- (11-20) rhombohedral TiNbMo4Ru2 surface (R-3m, #166), 4.4 Å film: r²SCAN+D3(BJ)-ATM work function Φ 4.39 eV
- TiTa (P4/nmm), (001) surface, 12.9 Å film: PBEsol work function Φ 3.36 eV
- Hf2Si, (100) film, about 10 Å thick, with Ti for the outermost Hf: vdW-DF-cx work function Φ 2.75 eV
- (1 1 0) tetragonal RuIr8 surface (I4/mmm, #139), 17.2 Å film: HSE06 work function Φ 5.68 eV
- (1 1 0) tetragonal HfZrAg surface (P4/mmm, #123), 6.8 Å film: r²SCAN+SOC work function Φ 3.77 eV
- Pt4AuCu (P4/mmm), (101) surface, 10.7 Å film: PBEsol work function Φ 5.27 eV
- (1 0 0) tetragonal CaRh2GaGe surface (P4/nmm, #129), 8.3 Å film: vdW-DF work function Φ 3.63 eV
- In3Te (P4/mmm), (110) surface, 11.1 Å film: PBEsol work function Φ 4.11 eV
- (1 0 0) orthorhombic V3Ru5 surface (Pbam, #55), 13.0 Å film: r2SCAN work function Φ 4.16 eV
- Ag2CrO2, (10-10) film, about 10 Å thick: r2SCAN work function Φ 4.57 eV
- Ir4Zn5, (110) film, about 11 Å thick ({100} on the underlying cubic axes): r2SCAN work function Φ 5.09 eV
- RhCo3Pt, (11-20) film, about 8 Å thick, with Ir for the outermost Rh: PBEsol work function Φ 4.85 eV
- (1 1 0) tetragonal V3Au2 surface (I4/mmm, #139), 8.6 Å film: TM work function Φ 4.72 eV
- MgZrPd2 (Fm-3m), (110) surface, 9.2 Å film: mBEEF work function Φ 4.02 eV
- (0 1 0) monoclinic Y6C2N surface (C2/m, #12), 5.3 Å film: HSE06 work function Φ 2.97 eV
- (1 1 0) orthorhombic SrGaBi surface (Pnma, #62), 8.4 Å film: PBEsol+D3(BJ) work function Φ 3.44 eV
- (10-10) hexagonal Y3NiZn2Al3 surface (P-62m, #189), 6.0 Å film: optB86b-vdW work function Φ 3.18 eV
- RuNi (P3m1), (11-20) surface, 5.3 Å film: r2SCAN work function Φ 4.43 eV
- (0 1 0) orthorhombic MgY3Ir3Zn2 surface (Amm2, #38), 6.1 Å film: HSE12s work function Φ 3.12 eV
- (1 1 0) tetragonal Ba2Zn surface (I4/mmm, #139), 5.7 Å film: LDA work function Φ 1.05 eV
- (1 0 1) tetragonal Sc3Ru2Ga surface (P4/mmm, #123), 12.2 Å film: N12 work function Φ 3.45 eV
- (1 0 0) monoclinic Ba3AuAg3 surface (C2/m, #12), 11.2 Å film: HSE06 work function Φ 2.39 eV
- (1 1 0) tetragonal SrY4In5 surface (P4/mmm, #123), 5.3 Å film: PBEsol work function Φ 3.37 eV
- BaPdSn3, (100) film, about 10 Å thick: SG4 work function Φ 3.68 eV
- (0 0 1) tetragonal HfTaGe surface (P4/nmm, #129), 22.2 Å film: PBEsol work function Φ 3.07 eV
- (11-20) hexagonal Nb4AuSiC2 surface (P-6m2, #187), 4.8 Å film: HSE06 work function Φ 3.98 eV
- WNi2 (P6/mmm), (10-10) surface, 7.0 Å film: PBEsol work function Φ 5.01 eV
- (1 0 1) tetragonal Sc5RhAg4 surface (P4/mmm, #123), 13.0 Å film: vdW-DF3-opt1 work function Φ 3.64 eV
- (1 0 0) tetragonal Ga2Sn2Bi surface (I4/mmm, #139), 7.7 Å film: r2SCAN work function Φ 4.10 eV
- LaRhPdSbAs, (100) film, about 9 Å thick (on the ordered crystal's own axes): r2SCAN work function Φ 4.14 eV
- (0001) rhombohedral Mg6In8Ga surface (R-3, #148), 12.2 Å film: OFR2 work function Φ 3.89 eV
- Ti3Au5 (P4/mmm), (110) surface, 12.0 Å film: AM05 (remark: doubtful) work function Φ 4.39 eV